Simulation summary

1. Ge3HfO12Sr4 [P-1, triclinic], on the lattice of Ca4HfGe3O12: DFT-PBEsol static dielectric constant 19
2. Na2CsNbO4 [I-42m], -1% biaxial strain in the (001) plane: DFT-PBEsol static dielectric constant 7
3. Cl6KMgP [P312, trigonal]: DFT-PBEsol (remark: doubtful: two programs disagree under PBEsol) static dielectric constant 17
4. Gd2S3-type Sc2O3 [Pnma]: DFT-PBEsol static dielectric constant 29; vs measured: Sc2O3 (bixbyite, Ia-3): static permittivity 14
5. RbScTe2 [P63/mmc]: DFT-r2SCAN static dielectric constant 14
6. GaK2O4Sc [P2/m, monoclinic]: DFT-PBEsol static dielectric constant 16
7. Na4S3Se3Zr2 [Cm, monoclinic]: DFT-PBEsol (remark: doubtful) static dielectric constant 23
8. Ca6SSe3Te2 [C2/m, monoclinic]: DFT-PBEsol static dielectric constant 13
9. BiLiSSe [R3m, rhombohedral]: DFT-PBEsol (remark: doubtful) static dielectric constant 70
10. anatase-type O2Zr: DFT-r2SCAN static dielectric constant 15; vs measured: O2Zr (phase not stated): static permittivity 25 (gate dielectric)
11. InGaSb2O8 [P-1]: DFT-PBEsol (remark: doubtful) static dielectric constant 14
12. LiZn2ScSe4 [I-42m], at 1.5 GPa: DFT-r2SCAN static dielectric constant 9
13. GaNa3O8P2 [C2/m, monoclinic], on the lattice of Na3InP2O8: DFT-r2SCAN static dielectric constant 14
14. AgS2Y [P-421m, tetragonal]: DFT-PBEsol (remark: doubtful) static dielectric constant 18
15. AlF9Sc2 [P-3m1, trigonal], -1.6% biaxial strain in the (0001) plane: DFT-PBEsol static dielectric constant 7
16. Al3As2Ga2P3 [R3m, rhombohedral], -0.5% biaxial strain in the (0001) plane: DFT-r2SCAN static dielectric constant 11
17. C2O2RbS4Sc [P-1, triclinic]: DFT-r2SCAN static dielectric constant 10
18. Ag2Cl6NaSc [R-3, rhombohedral]: DFT-r2SCAN static dielectric constant 10
19. AlH5K2 [P4/mmm, tetragonal]: DFT-r2SCAN static dielectric constant 6
20. InLiO4Zn2 [I-42m, tetragonal]: DFT-PBEsol (remark: doubtful) static dielectric constant 9
21. tetragonal YOF [P4/nmm]: DFT-PBEsol static dielectric constant 15
22. LiIBr2 [P63/mmc]: DFT-r2SCAN (remark: doubtful) static dielectric constant 14
23. Al2As4GaIn3P2 [P1, triclinic]: DFT-PBEsol (remark: doubtful) static dielectric constant 14
24. Ga7P5As2 [R3m], on the lattice of Al7P5As2: DFT-r2SCAN static dielectric constant 12